| Compound | Case | Functional | Remark | Result |
|---|---|---|---|---|
| hydroxylated monoclinic ZrO₂(-111) surface (4.5 bridging OH/nm²) | C atom (bonded to 3 H and O; one of 4 alike) of intact adsorbed Hf(OMe)4, adsorbate coverage of 0.75 per nm² | HSE06 ΔSCF on r²SCAN+rVV10 geometries | its lab check passed, but had no case like this; a bond of the surface opens | E_B(C 1s) (adsorbate-free surface E_vac = 0, calibrated to one experimental line) 291.29 eV |
| hydroxylated monoclinic HfO₂(001) surface (7.6 bridging OH/nm²) | C atom (bonded to H, N and C; one of 2 alike) of intact adsorbed pyridine, adsorbate coverage of 0.95 per nm² | PBEsol ΔSCF on r²SCAN+rVV10 geometries | its lab check passed, but had no case like this | E_B(C 1s) (adsorbate-free surface E_vac = 0, calibrated to one experimental line) 291.06 eV |
| bare β-Si3N4(0001) | C atom (in C2H5; bonded to 2 H and C, and to Si of the surface; one of 3 alike) of reacted AlEt3 (split into Al (on N) and 3 × C2H5 (on Si)), coverage 0.67 per nm² | r²SCAN ΔSCF on r²SCAN+rVV10 geometries | its lab check passed, but had no case like this; the surface is metastable, as it has a lower form; other products may be lower | E_B(C 1s) (adsorbate-free surface E_vac = 0, calibrated to one experimental line) 289.68 eV |
| Ru(0001) surface with a monolayer of hydrogen adsorbed at fcc hollow sites | C atom (in a molecule with no bond to the surface; bonded to 3 H and Si; one of 2 alike) of intact adsorbed SiMe2(NMe2)2, adsorbate coverage of 0.99 per nm² | r²SCAN ΔSCF on r²SCAN+rVV10 geometries | its lab check passed, but had no case like this; at best metastable, as a reacted form is lower; the hole is probably overscreened in this small cell; a charge-transfer final state, so the main line may lie higher | C 1s BE (vs. E_F, one-point calibration to experiment) 284.66 eV |
| pristine Cu(111) | C atom (bonded to O and Ni) of intact adsorbed Ni(CO)4, adsorbate coverage of 1.14 per nm² | PBEsol ΔSCF on r²SCAN+rVV10 geometries | its lab check passed, but had no case like this | C 1s BE (vs. E_F, one-point calibration to experiment) 286.64 eV |
| SiO₂(101) (α-cristobalite, single SiOH: 4.9 nm⁻²) | C atom (in C8H19HfN2O2; bonded to 2 H, N and C; one of 2 alike) of the adsorbed product of the step O-Hf(NEtMe)3* + AcOH → O-Hf(NEtMe)2(OAc)* + HNEtMe (earlier: Hf(NEtMe)4 binds at O-H and loses NEtMe as HNEtMe), adsorbate coverage of 0.61 per nm² | PBEsol ΔSCF on r²SCAN+rVV10 geometries | its lab check passed, but had no case like this; the product may have lower forms | E_B(C 1s) (adsorbate-free surface E_vac = 0, calibrated to one experimental line) 290.56 eV |
| pristine AlN (10-10) facet | C atom (bonded to O and W; C-O 1.21 Å, C-W 1.95 Å; one of 2 alike) of intact adsorbed W(CO)6, adsorbate coverage of 1.08 per nm² | HSE06 ΔSCF on r²SCAN+rVV10 geometries | its lab check passed, but had no case like this; at best metastable, as a reacted form is lower; a bond of the surface opens; less sure, as electrons probably drifted into a level that the hole pulls down | E_B(C 1s) (adsorbate-free surface E_vac = 0, calibrated to one experimental line) 290.97 eV |
| pristine InP (110) facet | C atom (in CH3; bonded to 3 H, and to P of the surface) of reacted InMe3 (split into C2H6In (on In and P) and CH3 (on P)), adsorbate coverage of 0.68 per nm² | r²SCAN ΔSCF on r²SCAN+rVV10 geometries | its lab check passed, but had no case like this; other products may be lower | E_B(C 1s) (adsorbate-free surface E_vac = 0, calibrated to one experimental line) 289.60 eV |
| (010) β-Ga₂O₃ hydroxylated to 5.8 bridging and 5.8 terminal OH/nm² | C atom (in C2H5O; bonded to 2 H, O and C) of the adsorbed product of the step OH* + EtOH → OEt* + H2O, adsorbate coverage of 0.73 per nm² | PBEsol ΔSCF on r²SCAN+rVV10 geometries | its lab check passed, but had no case like this; the product may have lower forms | E_B(C 1s) (adsorbate-free surface E_vac = 0, calibrated to one experimental line) 290.86 eV |
| (0001)-oriented α-Al₂O₃ with its surface hydroxylated to 15.3 bridging OH per nm² | C atom (bonded to 3 H and C; one of 6 alike) of intact adsorbed Al(OiPr)3, adsorbate coverage of 0.73 per nm² | HSE06 ΔSCF on r²SCAN+rVV10 geometries | its lab check passed, but had no case like this | E_B(C 1s) (adsorbate-free surface E_vac = 0, calibrated to one experimental line) 289.23 eV |
| Si₀.₅Ge₀.₅(100)(2×1) surface with one chlorine atom bonded to each end of every dimer | C atom (in CH3; bonded to 3 H, and to Si of the surface) of reacted AlMe2Cl (split into CH3AlCl2 (with Cl from the slab, on Cl) and CH3 (on Si)), adsorbate coverage of 0.82 per nm² | HSE06 ΔSCF on r²SCAN+rVV10 geometries | its lab check passed, but had no case like this; one random arrangement of the alloy; other products may be lower | E_B(C 1s) (adsorbate-free surface E_vac = 0, calibrated to one experimental line) 289.02 eV |
| NH₂/H-terminated Si(100)-(2×1) (one of each per dimer, all NH₂ on the same side of the dimer row) | C atom (in C2H4; bonded to 2 H and C, and to Si of the surface; one of 2 alike) of reacted C2H4 (inserted into a surface Si-Si bond), adsorbate coverage of 0.85 per nm² | HSE06 ΔSCF on r²SCAN+rVV10 geometries | other products may be lower | E_B(C 1s) (adsorbate-free surface E_vac = 0, calibrated to one experimental line) 288.40 eV |
| pristine W(110) | C atom (in CH3; bonded to 3 H, and to 3 W of the surface; one of 2 alike) of the adsorbed product of the step AlMe2* → AlMe* + Me* (earlier: AlMe3 monomer dissociates at its bond to Me), adsorbate coverage of 0.88 per nm² | r²SCAN ΔSCF on r²SCAN+rVV10 geometries | its lab check passed, but had no case like this; the product may have lower forms | C 1s BE (vs. E_F, one-point calibration to experiment) 284.44 eV |
| hydroxylated bixbyite In2O3(111), with 3.4 bridging OH per nm² | C atom (in C5H7O2; bonded to 3 H and C; one of 2 alike) of reacted acetylacetone (enol) (split into C5H7O2 (on In) and H (on O)), coverage 0.56 per nm² | PBEsol ΔSCF on r²SCAN+rVV10 geometries | other products may be lower | E_B(C 1s) (adsorbate-free surface E_vac = 0, calibrated to one experimental line) 289.35 eV |
| Mo(110)-(2×1) with 0.5 ML of O in threefold hollow sites | C atom (in C9H24N3Zr; bonded to 2 H, N, C and Zr) of reacted Zr(NEtMe)4 (split into C9H24N3Zr (on Mo and O) and C3H8N (on Mo)), adsorbate coverage of 0.55 per nm² | PBEsol ΔSCF on r²SCAN+rVV10 geometries | its lab check passed, but had no case like this; other products may be lower | C 1s BE (vs. E_F, one-point calibration to experiment) 285.93 eV |
| clean wurtzite ZnO(10-10) | C atom (in C9H17N2Zr; bonded to 3 H and N; one of 4 alike) of the adsorbed product of the step ZrCp(NMe2)3 → Zr(C5H5)(NMe2)2* + NMe2*, adsorbate coverage of 0.75 per nm² | r²SCAN ΔSCF on r²SCAN+rVV10 geometries | its lab check passed, but had no case like this; the product may have lower forms | E_B(C 1s) (adsorbate-free surface E_vac = 0, calibrated to one experimental line) 290.71 eV |